HISS predicts that a stack of SiO2 on relaxed Si0.5Ge0.5(001) (the stack's interface 2) (remark: one small model of the interface; the alloy is an ordered stand-in; the same calculation in HSE06 missed its lab check) has a valence band offset (VBM of Si0.5Ge0.5 less that of amorphous SiO2) of 4.79 eV and a conduction band offset (CBM of amorphous SiO2 less that of Si0.5Ge0.5) of 2.58 eV.
HSE gives a stack of nitrided SiO2 on Si(110) (the stack's interface 2) (remark: one small model of the interface; this method missed its lab check) a valence band offset (VBM of Si less that of amorphous SiO2) of 3.64 eV and a conduction band offset (CBM of amorphous SiO2 less that of Si) of 2.70 eV.
HSE gives an a-ZrO$_2$ film on a-Al$_2$O$_3$ (the stack's interface 2) (remark: one small model of the interface; this method missed its lab check) a valence band offset (VBM of amorphous ZrO2 less that of amorphous Al2O3) of -0.40 eV and a conduction band offset (CBM of amorphous Al2O3 less that of amorphous ZrO2) of 0.77 eV.
HSE gives Si$_3$N$_4$ on Si(001) (the stack's interface 1) (remark: one small model of the interface; this method missed its lab check) a valence band offset (VBM of Si less that of amorphous Si3N4) of 1.51 eV and a conduction band offset (CBM of amorphous Si3N4 less that of Si) of 1.81 eV.
TASK predicts that a stack of amorphous HfO2 on amorphous SiO2 (model 2) (the stack's interface 1) (remark: one small model of the interface; the same calculation in HSE06 missed its lab check) has a valence band offset (VBM of amorphous HfO2 less that of amorphous SiO2) of 0.97 eV and a conduction band offset (CBM of amorphous SiO2 less that of amorphous HfO2) of 2.21 eV.
optB86b-vdW gives a bilayer heterojunction with a MoS$_2$ top layer and a polar CuInP$_2$S$_6$ bottom layer (1×1 polar layer strained to the 2×2 MoS$_2$ lattice, with its polarization and copper side toward the overlayer) (remark: not checked against measurements) a valence band offset (MoS2's edge minus the polar layer's) of 0.066 eV, a valence band edge of MoS2 relative to the vacuum below the polar layer of -6.488 eV, a conduction band offset (MoS2's edge minus the polar layer's) of 0.439 eV and a conduction band edge of MoS2 relative to the vacuum below the polar layer of -4.723 eV.
r²SCAN predicts that a stack of amorphous Hf0.5Zr0.5O2 on amorphous SiO2 (interface 2) (remark: one small model of the interface; the same calculation in HSE06 missed its lab check) has a valence band offset (VBM of amorphous Hf0.5Zr0.5O2 less that of amorphous SiO2) of 0.40 eV and a conduction band offset (CBM of amorphous SiO2 less that of amorphous Hf0.5Zr0.5O2) of 1.74 eV.
HISS gives an a-Al$_2$O$_3$ film on a-InGaZnO$_4$ (the stack's interface 1) (remark: one small model of the interface; the same calculation in HSE06 missed its lab check) a valence band offset (VBM of amorphous InGaZnO4 less that of amorphous Al2O3) of -0.32 eV and a conduction band offset (CBM of amorphous Al2O3 less that of amorphous InGaZnO4) of 3.28 eV.
TASK predicts that a stack of amorphous SiO2 on rutile SnO2(101) (the stack's interface 1) (remark: one small model of the interface; the same calculation in HSE06 missed its lab check) has a valence band offset (VBM of rutile SnO2 less that of amorphous SiO2) of -0.11 eV and a conduction band offset (CBM of amorphous SiO2 less that of rutile SnO2) of 5.91 eV.
TASK gives an a-SiO$_2$ film on a-InGaZnO$_4$ (the stack's interface 2) (remark: one small model of the interface; the same calculation in HSE06 missed its lab check) a valence band offset (VBM of amorphous InGaZnO4 less that of amorphous SiO2) of 1.38 eV and a conduction band offset (CBM of amorphous SiO2 less that of amorphous InGaZnO4) of 4.65 eV.
HSE gives a stack of pseudomorphic Si on Si0.75Ge0.25(001) (the stack's interface 2) (remark: this method missed its lab check) a valence band offset (VBM of Si0.75Ge0.25 less that of Si) of 0.16 eV.
HISS predicts that a stack of SiO2 on Si0.75Ge0.25(110) strained to Si (the stack's interface 1) (remark: one small model of the interface; the same calculation in HSE06 missed its lab check) has a valence band offset (VBM of Si0.75Ge0.25 less that of amorphous SiO2) of 4.31 eV and a conduction band offset (CBM of amorphous SiO2 less that of Si0.75Ge0.25) of 3.07 eV.
HSE06 on r²SCAN+rVV10 geometries gives monolayer H-MoTe2 on a polar monolayer of α-In2Se3-type Ga2S3 (1×1 on 1×1 cells, the polar layer strained to fit, the polar layer's dipole away from H-MoTe2, which lies on its sixfold side) (remark: not checked against measurements) a valence band offset (H-MoTe2's edge minus the polar layer's) of 2.122 eV, a valence band edge of H-MoTe2 relative to the vacuum below the polar layer of -3.583 eV, a conduction band offset (H-MoTe2's edge minus the polar layer's) of 0.928 eV and a conduction band edge of H-MoTe2 relative to the vacuum below the polar layer of -2.051 eV.
HISS gives Al$_2$O$_3$ on Si(001) with a SiO$_2$ interlayer (interface 2, the first interface of SiO2 with Al2O3) (remark: one small model of the interface; the same calculation in HSE06 missed its lab check) a valence band offset (VBM of amorphous SiO2 less that of amorphous Al2O3) of -0.50 eV and a conduction band offset (CBM of amorphous Al2O3 less that of amorphous SiO2) of -1.54 eV.
HSE predicts that a stack of Al2O3 on Ga-terminated GaSb(001) (interface 2, the lower cation-terminated (001) face of GaSb against Al2O3) (remark: one small model of the interface; this method missed its lab check) has a valence band offset (VBM of GaSb less that of amorphous Al2O3) of 3.85 eV and a conduction band offset (CBM of amorphous Al2O3 less that of GaSb) of 1.03 eV.
TASK predicts that a stack of SiO2 on the polar faces of Al0.25Ga0.75N (interface 1, the metal face, (0001), of Al0.25Ga0.75N against SiO2) (remark: one small model of the interface; the same calculation in HSE06 missed its lab check) has a valence band offset (VBM of Al0.25Ga0.75N less that of amorphous SiO2) of 0.90 eV and a conduction band offset (CBM of amorphous SiO2 less that of Al0.25Ga0.75N) of 3.92 eV.
HSE06+D3(BJ) gives a stack of amorphous Al2O3 on SnO(001) (the stack's interface 2) (remark: one small model of the interface; this method missed its lab check) a valence band offset (VBM of SnO less that of amorphous Al2O3) of 3.37 eV and a conduction band offset (CBM of amorphous Al2O3 less that of SnO) of 1.83 eV.
r²SCAN+rVV10 gives a stack of h-BN on monolayer WSe2 (the stack's interface 1) (remark: the same calculation in HSE06 missed its lab check) a valence band offset (VBM of monolayer WSe2 less that of h-BN) of 1.12 eV and a conduction band offset (CBM of h-BN less that of monolayer WSe2) of 2.21 eV.
HISS predicts that a stack of amorphous Al2O3 on bixbyite In2O3(001) (the stack's interface 1) (remark: one small model of the interface; the same calculation in HSE06 missed its lab check) has a valence band offset (VBM of bixbyite In2O3 less that of amorphous Al2O3) of 0.26 eV and a conduction band offset (CBM of amorphous Al2O3 less that of bixbyite In2O3) of 2.70 eV.
HISS predicts that an a-Al$_2$O$_3$ film on a-InGaZn$_4$O$_7$ (the stack's interface 1) (remark: one small model of the interface; the same calculation in HSE06 missed its lab check) has a valence band offset (VBM of amorphous InGaZn4O7 less that of amorphous Al2O3) of -0.06 eV and a conduction band offset (CBM of amorphous Al2O3 less that of amorphous InGaZn4O7) of 3.18 eV.
r²SCAN gives a stack of SiO2 on GaN(1-100) (interface 2) (remark: one small model of the interface; the same calculation in HSE06 missed its lab check) a valence band offset (VBM of GaN less that of amorphous SiO2) of 0.99 eV and a conduction band offset (CBM of amorphous SiO2 less that of GaN) of 3.01 eV.
rev-vdW-DF2 with spin-orbit coupling predicts that monolayer GaS on a polar monolayer of α-In2Se3-type Ga2S3 (1×1 on 1×1 cells, the polar layer strained to fit, the polar layer's dipole away from GaS, which lies on its sixfold side) (remark: not checked against measurements) has a valence band offset (GaS's edge minus the polar layer's) of 0.560 eV and a valence band edge of GaS relative to the vacuum below the polar layer of -4.959 eV.
HSE gives an a-La$_2$O$_3$ film on a-HfO$_2$ (the stack's interface 2) (remark: one small model of the interface; this method missed its lab check) a valence band offset (VBM of amorphous La2O3 less that of amorphous HfO2) of 0.74 eV and a conduction band offset (CBM of amorphous HfO2 less that of amorphous La2O3) of 0.09 eV.
r²SCAN predicts that a stack of pseudomorphic GaP on Si(001) (the stack's interface 1) (remark: the same calculation in HSE06 missed its lab check) has a valence band offset (VBM of Si less that of GaP) of 0.70 eV.